| formula | symmetry | case | experiment | functional | remark | result |
|---|---|---|---|---|---|---|
| AuCu2Zn | I4/mmm | (100) surface, 5.6 Å film | - | r2SCAN | - | E_vac − E_F 4.57 eV |
| HfTi₂MoN₄ | P3̄m1 | (112̄0) surface plane, 5.9 Å slab | - | r2SCAN | doubtful: the cells may differ in a second way, such as a distortion that only some of them made, so their differences needn't come from the stated change | shortest interatomic distance 1.883 Å |
| potassium dichloroiodate | C2/c | (001) surface plane, 13.0 Å slab | - | PBEsol | - | theoretical energy band gap 2.38 eV |
| RbNa₂AcI₆ | R3 | titanium atom occupying an actinium lattice site, 1/4 substitution | - | PBEsol | - | total magnetization of the cell 1 μ_B; largest local magnetic moment (spin contribution) 0.930 μ_B |
| MoNi₇ | Fm3̄m | tantalum atom occupying a molybdenum lattice site, 1/4 substitution | - | HSE06 | - | electronic density of states near the Fermi level (within about 0.4 eV) 0.369 states/eV per atom; DOS spin polarization near E_F 41.44 %; total magnetization of the cell 19.94 μ_B; largest local magnetic moment (spin contribution) 1.250 μ_B |
| Ni₂InGa₂ | - | thin (101̄0)-oriented layer, ~11 Å thick, indexed on the ordered crystal's axes, outermost Ga replaced by Pb | - | r2SCAN | - | electronic density of states near the Fermi level (within about 0.2 eV) 0.529 states/eV per atom |
| OsGa₂ | Fddd | - | - | WC | - | theoretical E_g^dir 0.933 eV |
| YSc₂O₄ | Cmcm | nitrogen atom occupying an oxygen lattice site (next to 2 Sc and 2 Y), 1/24 substitution | - | PBEsol | - | electronic density of states near the Fermi level (within about 0.4 eV) 0.176 states/eV per atom |
| silicon carbide | Cm | (010) surface plane, 5.9 Å slab | SiC (cubic, F-43m): ionisation energy 7 eV (photoemission threshold) | PBEsol | - | E_vac − E_VBM 4.87 eV |
| Ca₂Ni₃CuSi₂ | P3m1 | neutral nitrogen interstitial defect, 32-atom supercell, referenced to the pure elements | - | r2SCAN | doubtful | defect formation energy -0.12 eV |
| La₂GeI₂ | P3̄m1 | - | - | HISS | - | electron band mass 0.34 mₑ |
| Sr₂MgSb₂ | Cmc2₁ | - | - | revTPSS | - | electron band mass 0.29 mₑ |
| Ni₅AlSe₂ | I4/mmm | freestanding sheet, 1-layer-thick film | - | r2SCAN+D3(BJ) | - | cleaving energy 0.56 J/m² |
| CrIn₂S₄ | Imma | - | - | r2SCAN | - | formation enthalpy -0.82 eV/atom |
| BaAg2IrF8 | P2/m | neutral Cu interstitial, 36-atom cell | - | r2SCAN+D3(BJ)-ATM | - | DOS spin polarization near E_F -47.85 %; total magnetization of the cell 1.992 μ_B; largest local magnetic moment (spin contribution) 0.451 μ_B |
| SnGeS₂Se₂ | P2₁/m | indium atom occupying a tin lattice site, 1/4 substitution | - | r2SCAN+rVV10 | doubtful: the moment doesn't fit the electron count, so bands are partly filled on this k-mesh | total magnetization of the cell 0.778 μ_B; largest local magnetic moment (spin contribution) 0.196 μ_B |
| NpP | Fm-3m | Se substituting for P, 6.25% Se | - | HSE06 | - | total magnetization of the cell 61.36 μ_B; largest local magnetic moment (spin contribution) 3.489 μ_B |
| La₃AuS₆ | P1̄ | (110) surface plane, 14.2 Å slab | - | EV93 | doubtful: the cells may differ in a second way, such as a distortion that only some of them made, so their differences needn't come from the stated change | E_vac − E_CBM 4.26 eV |
| MgTi₂Ir₂ | - | thin (101)-oriented layer, ~11 Å thick, indexed on the ordered crystal's axes, outermost Ir replaced by Ru | - | optPBE-vdW | - | E_vac − E_F 3.90 eV |
| Pb₄SnS₂Se₃ | R3̄m | (112̄0) surface plane, 4.2 Å slab | - | r2SCAN | - | E_vac − E_VBM 4.74 eV |
| Cu₄Ni | I4/m | - | - | r2SCAN | - | formation enthalpy 0.02 eV/atom |
| CuFeI₄ | C2 | neutral iodine vacancy (site 2 of 2), 36-atom supercell, referenced to the pure elements | - | r2SCAN | doubtful: it includes the strain energy of another functional's geometry | defect formation energy 1.70 eV |
| Ba₂Pt₈As | Cm | neutral platinum vacancy (next to 1 As and 7 Pt), 33-atom simulation cell | - | HSE03 | - | electronic density of states near the Fermi level (within about 0.4 eV) 0.424 states/eV per atom |
| BaInGa₂Ge | C2 | (100) surface plane, 4.8 Å slab | - | HSE06 | doubtful | electronic density of states near the Fermi level (within about 0.2 eV) 0.746 states/eV per atom |